Q: What does PBEsol give for the (100) ordered PtGe0.5Si0.5 surface [Pmn2_1, orthorhombic] (7.3 Å thick film)?
A: The mean distance to the nearest neighbour is 2.403 Å, the distance between the film's outermost nuclei is 5.803 Å and the shortest distance between two atoms is 2.341 Å.

Q: What does PBE give for the (10-10) surface of CoGe2 [P-3m1] (10.5 Å film)?
A: The mean distance to the nearest neighbour is 2.349 Å, the distance between the film's outermost nuclei is 9.156 Å and the shortest distance between two atoms is 2.323 Å.

Q: What does PBE give for the (10-10) MnPtTe2 surface [P-3m1, trigonal] (11.1 Å thick film)?
A: The mean distance to the nearest neighbour is 2.729 Å, the distance between the film's outermost nuclei is 10.86 Å and the shortest distance between two atoms is 2.704 Å.

Task: estimate the PBEsol result for the (100) surface of CuBiOTe [P4/nmm] (8.0 Å film).
Answer: mean distance to the nearest neighbour 2.325 Å, distance between the film's outermost nuclei 6.150 Å and shortest distance between two atoms 2.112 Å

Q: What does PBEsol give for the (110) β-HgS surface [F-43m, cubic] (6.2 Å thick film)?
A: The mean distance to the nearest neighbour is 2.487 Å, the distance between the film's outermost nuclei is 4.451 Å and the shortest distance between two atoms is 2.459 Å.

Task: estimate the PBEsol result for the (010) surface of HfTiSi2 [Pmc21] (15.3 Å film).
Answer: mean distance to the nearest neighbour 2.501 Å, distance between the film's outermost nuclei 14.34 Å and shortest distance between two atoms 2.372 Å

Q: What does r2SCAN give for the (110) surface of RuCuAl [F-43m] (9.9 Å film)?
A: The mean distance to the nearest neighbour is 2.444 Å, the distance between the film's outermost nuclei is 8.325 Å and the shortest distance between two atoms is 2.403 Å.

Task: estimate the r2SCAN result for the (010) surface of ZrNb2CN2 [Immm] (6.7 Å film).
Answer: mean distance to the nearest neighbour 2.167 Å, distance between the film's outermost nuclei 4.757 Å and shortest distance between two atoms 2.057 Å

Q: What does PBE give for the (10-10) LiMg2 surface [R32, rhombohedral] (4.7 Å thick film)?
A: The mean distance to the nearest neighbour is 2.947 Å, the distance between the film's outermost nuclei is 4.065 Å and the shortest distance between two atoms is 2.684 Å.

Q: What does PBE give for a thin film exposing the (10-10) face of Sc2AlN3 (roughly 8 Å in thickness, a {211} face of the cubic parent, outermost scandium substituted with yttrium)?
A: The mean distance to the nearest neighbour is 2.045 Å, the height between the outermost atoms is 7.153 Å and the distance from a replaced site to the nearest atom of the rest of the film is 2.170 Å.

Task: estimate the r2SCAN result for the (11-20) NiAgIn surface [P3m1, trigonal] (8.9 Å thick film).
Answer: mean distance to the nearest neighbour 2.639 Å, distance between the film's outermost nuclei 7.790 Å and shortest distance between two atoms 2.545 Å

Task: estimate the r2SCAN result for the (001) NaSbO2 surface [C2/c, monoclinic] (8.7 Å thick film).
Answer: mean distance to the nearest neighbour 2.042 Å, distance between the film's outermost nuclei 6.564 Å and shortest distance between two atoms 1.902 Å